Computed values

In2Se in P-3m1, (0001) surface, 11.1 Å film
functional: HSE06
theoretical VBM–CBM gap: 0.00 eV

MgYCo3Cu in R3m
functional: PBEsol
net spin moment: 0.52 μB per atom

Rh2Co3Ni in P3m1, (11-20) surface, t_film = 7.7 Å
functional: PBEsol
surface energy γ: 2.71 J/m^2

Ta5W4Pd in P4/mmm
functional: r²SCAN
volume per atom: 16.8 Å³ per atom

Sc2SbS in R3m, (11-20) surface, 3.7 Å film
functional: HSE06
remark: doubtful: it includes the strain energy of another functional's geometry
surface energy γ: 0.75 J/m^2

Na2Li2PtO4 in Cm
functional: r2SCAN+rVV10
volume per atom: 11.6 Å³ per atom

Os2B3 in P6_3/mmc, (10-10) surface, t_film = 10.1 Å
functional: r²SCAN
surface energy γ: 2.67 J/m^2

K2LaO6I in Fm-3m, neutral I vacancy (VI), 40-site supercell
functional: PBEsol
remark: doubtful: the moment doesn't fit the electron count, so bands are partly filled on this k-mesh
total magnetization of the cell: 0.842 μB
largest atomic spin magnetic moment: 0.058 μB

ScTaO4 in P2/m
functional: HSE06+D3(BJ)
theoretical largest gap near E_F: 5.010 eV
theoretical occupied-unoccupied gap: 5.010 eV

PbB2ZrO6 in R-3, neutral O vacancy, 30-atom cell, from the pure elements
functional: r²SCAN
E_form: 6.35 eV

InTaO4 in I4_1md, neutral Ta on the In site (TaIn), 24-site supercell
functional: PBEsol
remark: doubtful: the moment doesn't fit the electron count, so bands are partly filled on this k-mesh
total magnetization of the cell: 1.078 μB
largest atomic spin magnetic moment: 0.311 μB

Co2Cu5 in I4/mmm
functional: PBEsol
formation energy per atom: 0.05 eV per atom

Li2ZrO3 in Cmmm, (010) surface, t_film = 9.5 Å
functional: HSE12s
IP: 7.28 eV

MgCu2SiS4 in Pmn21, Hf substituting for Mg, 1 in 4
functional: PET-OMat-S (machine-learned potential)
substitution energy E_sub: 2.04 eV

Co2AgCu2 in P3m1
functional: r²SCAN
mean density of states in a window of roughly ±0.4 eV centred on E_F: 0.553 states/eV per atom
electron spin polarization in an energy window around E_F: -49.44 %
largest atomic spin magnetic moment: 1.931 μB

CoPdPt3Ni4 in Fmm2
functional: PET-OMat-S (machine-learned potential)
transverse acoustic velocity v_T in polycrystalline form: 2.328 km s⁻¹
Debye temperature derived from elastic moduli: 329.4 K

MnNi2Cu in I4/mmm
functional: PBEsol
elastic modulus C12: 143.1 GPa
elastic modulus C13: 164.0 GPa
elastic modulus C33: 238.6 GPa
elastic modulus C44: 137.2 GPa
largest atomic spin magnetic moment: 3.049 μB
Poisson's ratio (Hill): 0.303

Sr3Al2Sn4 in C2/m, substitutional In impurity at the Al site (InAl), 1 out of 6
functional: PET-MAD-S 1.6 (machine-learned potential)
substitution energy E_sub: -0.11 eV

BaCa2Au2 in Cmc21, neutral Au vacancy (7-fold site), 30-atom cell
functional: HSE12s
mean density of states in a window of roughly ±0.4 eV centred on E_F: 0.625 states/eV per atom

Rh2Co in P-3m1
functional: PET-OMat-S (machine-learned potential)
formation energy per atom: 0.05 eV per atom

Ca2Cu3 in P-3m1
functional: v2-sregTM
theoretical VBM–CBM gap: 0.00 eV

MoMn2Al in P4/mmm
functional: PBEsol
elastic modulus C12: 139.0 GPa
elastic modulus C13: 151.5 GPa
elastic modulus C33: 350.4 GPa
elastic modulus C44: 95.49 GPa
largest atomic spin magnetic moment: 0.428 μB
Poisson's ratio (Hill): 0.291

NiCu5Al4 in P3m1
functional: OFR2
mean density of states in a window of roughly ±0.4 eV centred on E_F: 0.493 states/eV per atom

CrRu3 in P-6m2
functional: r²SCAN
volume per atom: 13.1 Å³ per atom